Crystal & Symmetry & System & Method & Surface energy [J/m²] \\
\hline
ordered Sc₀.₈In₀.₂N(100) slab & I4/m & 10.8 Å thick film & PET-OMAD-S (machine-learned potential) & 1.68 \\
BaMnAu₂(110) slab & P4/mmm & 9.7 Å thick film & PBEsol & 0.47 \\
Fe₃Co(010) slab & Cmmm & 7.9 Å thick film & PBEsol & 2.74 \\
OsRhAl₂(110) slab & Fm-3m & 16.9 Å thick film & PBEsol & 2.60 \\